Calculated properties

Compound & Space group & Case & Functional & Ionization energy [eV] \\
\hline
(101)-oriented Cd1 Mg1 P4 Sn2 surface & I-4, no. 82 & terminated by half a plane of P, with Mg beneath, from the bulk band edges & r2SCAN+rVV10 & 4.87 \\